The (001) facet of Pd₄B in C2/c, no. 15 was studied in RPBE (remark: on (001), next to B and Pd), where its RPBE energy barrier for O₂ dissociation from the molecularly adsorbed state equals 0.05 eV and its DFT-RPBE energy of side-by-side O₂ dissociation products equals -2.21 eV.

Within RPBE, the (103) facet of Zn₂Pd₂Ba in I4/mmm, no. 139 (remark: on (103), next to Ba and Pd) is found to have a RPBE energy barrier for O₂ dissociation from the molecularly adsorbed state of 0.095 eV and a DFT-RPBE energy of side-by-side O₂ dissociation products of -4.32 eV.

The (301) surface of Pd8Sn in I4/mmm was studied in RPBE (remark: on (301), next to Pd), where its RPBE energy barrier for O₂ dissociation from the molecularly adsorbed state equals 0.696 eV, its DFT-RPBE O₂ dissociation barrier starting from the gas-phase molecule equals 0.45 eV, its DFT-RPBE energy of side-by-side O₂ dissociation products equals -1.61 eV and its RPBE energy of the O₂ dissociation transition state relative to the gas-phase molecule and clean surface equals 0.45 eV.

Within RPBE, the (101̄2) facet of ZnAgZr in P6₃/mmc, no. 194 (remark: on (10−12), next to Zr) is found to have a RPBE energy barrier for O₂ dissociation from the molecularly adsorbed state of 0.11 eV.

The (011̄1) facet of Ga₃Pt₂ in P3̄m1, no. 164 was studied in RPBE (remark: on (01−11), next to Ga and Pt), where its RPBE energy barrier for O₂ dissociation from the molecularly adsorbed state equals 0.403 eV and its DFT-RPBE energy of side-by-side O₂ dissociation products equals -1.99 eV.

The (0001) surface of Pt3Be2 in P-3m1 was studied in RPBE (remark: on (0001), next to Be and Pt), where its RPBE energy barrier for O₂ dissociation from the molecularly adsorbed state equals 0.066 eV, its DFT-RPBE energy of side-by-side O₂ dissociation products equals -2.10 eV and its RPBE energy of the O₂ dissociation transition state relative to the gas-phase molecule and clean surface equals -0.99 eV.

Within RPBE, the (110) facet of Ag₃Pd₄ in Immm, no. 71 (remark: on (110), next to Ag and Pd) is found to have a RPBE energy barrier for O₂ dissociation from the molecularly adsorbed state of 1.07 eV, a DFT-RPBE O₂ dissociation barrier starting from the gas-phase molecule of 0.71 eV, a DFT-RPBE energy of side-by-side O₂ dissociation products of -0.71 eV and a RPBE energy of the O₂ dissociation transition state relative to the gas-phase molecule and clean surface of 0.711 eV.

Within RPBE, the (111) surface of PtGaGe in F-43m (remark: on the Ge side of (111), next to Ge) is found to have a RPBE energy barrier for O₂ dissociation from the molecularly adsorbed state of 0.107 eV.

Within RPBE, the (111) facet of Pd₇Mn in Fm3̄m, no. 225 (remark: on the MnPd3 side of (111), next to Mn and Pd) is found to have a RPBE energy barrier for O₂ dissociation from the molecularly adsorbed state of 0.34 eV and a DFT-RPBE energy of side-by-side O₂ dissociation products of -1.49 eV.

Within RPBE, the (100) surface of Pd5B2 in C2/c (remark: on (100), next to B and Pd) is found to have a RPBE energy barrier for O₂ dissociation from the molecularly adsorbed state of 0.258 eV and a DFT-RPBE energy of side-by-side O₂ dissociation products of -2.85 eV.

Within RPBE, the (114) facet of AlAu₃Pd₄ in I4/mmm, no. 139 (remark: on (114), next to Al and Pd) is found to have a RPBE energy barrier for O₂ dissociation from the molecularly adsorbed state of 0.171 eV.

The (101) surface of L10 MnPd in P4/mmm was studied in RPBE (remark: on (101), next to Mn and Pd), where its RPBE energy barrier for O₂ dissociation from the molecularly adsorbed state equals 0.122 eV, its DFT-RPBE energy of side-by-side O₂ dissociation products equals -2.39 eV and its RPBE energy of the O₂ dissociation transition state relative to the gas-phase molecule and clean surface equals -1.23 eV.